With hybrid DFT (HSE06), we obtain for BeGeCl4 in P21/m, #11 a computed minimum direct band gap of 4.38 eV.

In experiments on RuSb2Te (skutterudite, Im-3), the band gap is 1.2 eV. With DFT (r2SCAN), we obtain for RuSb2Te in P-1, #2 a computed minimum direct band gap of 0.31 eV.